{"formula": "Sn6SiGe5", "sg": "No. 8", "xc": "r2SCAN+D3(BJ)", "ΔH_mix relative to SnGe (Imm2) and SnSi (Imm2) [meV atom⁻¹]": -1.412}
{"formula": "Sn3Si2Ge", "sg": "Cm", "xc": "DFT-LDA", "remark": "doubtful: it includes the strain energy of another functional's geometry", "ΔH_mix relative to SnGe (Imm2) and SnSi (Imm2) [meV atom⁻¹]": 12.29}